DFT results

Ru impurity at the Σ7 (321)[-111] symmetric tilt grain boundary of face-centered cubic Rh, solute on the Rh site 0.5 Å away from the interface plane, boundary area of 0.81 nm² per solute atom | r2SCAN (remark: this method missed its lab check) | E_seg vs. substitutional solute in bulk Rh (E_seg < 0: segregation favored): -0.05 eV